Calculated properties

orthorhombic BiCa12P2Sb3O3 (Fmm2) was studied in PBE (remark: doubtful: it includes the strain energy of another functional's geometry), where its energy of mixing from Ca4BiSbO and Ca4PSbO in the I4mm structure equals 5.618 meV/atom.